compound	system	method	remark	result
bare TiN(100)	reaction C2F3O2* + H2 → CF3COOH + H* at a full inhibitor layer of CF3COOH (bound by CF3COOH → C2O2F3* + ½ H2; 5.6 per nm²), 1.78 nm² cell	RPBE//r²SCAN+rVV10	r2SCAN+rVV10 missed its lab check on layers' densities and losses; a higher saddle may lie on the way	transition-state energy relative to the adsorbed state 1.87 eV; transition-state level, with the zero of energy at the separated reactants 1.86 eV
pristine cubic TaN(100), distorted	reaction Hf(NEtMe)4 → Hf(NEtMe)3* + NEtMe* (Hf(NEtMe)4 = tetrakis(ethylmethylamido)hafnium), surface cell area 1.54 nm²	RPBE//r²SCAN+rVV10	r2SCAN+rVV10 missed its lab check on barriers; a structure isn't fully relaxed; an approximate top, which may be no true saddle; its electronic state is in doubt; the ideal slab's distortion is peculiar to this cell	transition-state energy relative to the adsorbed state 0.40 eV; transition-state level, with the zero of energy at the separated reactants 0.82 eV
chlorinated (-111) surface of monoclinic HfO₂ with terminal and bridging Cl coverages of 2.3 and 6.9 nm⁻², respectively	reaction Cl* + Hf(NMe2)4 → NMe2* + HfCl(NMe2)3 (Hf(NMe2)4 = tetrakis(dimethylamido)hafnium), surface cell area 1.31 nm²	rev-vdW-DF2//r²SCAN+rVV10	r2SCAN+rVV10 missed its lab check on barriers; a lower path may exist; includes the strain of a crowded layer	transition-state energy relative to the adsorbed state 1.34 eV; transition-state level, with the zero of energy at the separated reactants 0.70 eV
OH-terminated amorphous SiO₂ (4.1 OH nm⁻²)	reaction O-H* + Cu(hfac)2 → O-Cu(hfac)* + Hhfac (Cu(hfac)2 = bis(hexafluoroacetylacetonato)copper) at a full inhibitor layer of (dimethylamino)trimethylsilane (bound by SiMe3(NMe2) + H* → SiC3H9* + C2H7N; 2.8 per nm²), surface cell area 1.45 nm²	HSE06-D3(BJ)//r²SCAN+rVV10	not checked against measurements; crowded by its periodic images; one patch of a glass that a learned potential made; the slab has a lower form	transition-state energy relative to the adsorbed state 2.41 eV